Calculated properties

compound & space group & functional & remark & E$_{mix}$ (ref. Ba$_2$LuAsO$_6$ and Sr$_2$LuAsO$_6$, both Fm$\bar{3}$m) [meV per atom] \\
\hline
BaSrLuAsO6 & F-43m & r2SCAN meta-GGA & doubtful: the cell and its end members may not have kept one structure & 6.101 \\